Computed values

r2SCAN+U+rVV10 run on NiCo₂SnO₆ [P-1, No. 2] finished: magnetic moment = 0.0 μB per atom
r2SCAN run on LiThNpO₆ [Pbcn, No. 60] finished: magnetic moment = 0.0 μB per atom
HSE06 run on CdMn₃Se₄ [Pmma, No. 51] finished: magnetic moment = 0.0 μB per atom
r2SCAN+rVV10 run on Mn3Se2S [Cc] finished: magnetic moment = 0.0 μB per atom
r2SCAN run on InTiN2 [P-3m1] finished: magnetic moment = 0.0 μB per atom
r2SCAN+U+rVV10 run on molybdenum(II) bromide [P2₁/c, No. 14] finished: magnetic moment = 1.3 μB per atom
r2SCAN+U+rVV10 run on Bi₂CoSnO₆ [P2₁/c, No. 14] finished: magnetic moment = 0.0 μB per atom
r2SCAN run on BiRh₂IrO₆ [Cmmm, No. 65] finished: magnetic moment = 0.0 μB per atom
r2SCAN+rVV10 run on PtWSe4 [Cm] finished: magnetic moment = 0.0 μB per atom
r2SCAN+U run on Sr₄Ni₃O₉ [P321, No. 150] (remark: the magnetic order is undecided) finished: magnetic moment = 0.0 μB per atom
r2SCAN+rVV10 run on Rb₅S₃F [P4/ncc, No. 130] finished: magnetic moment = 0.0 μB per atom
r2SCAN+rVV10 run on Bi₂IrSe₅ [C2/m, No. 12] finished: magnetic moment = 0.0 μB per atom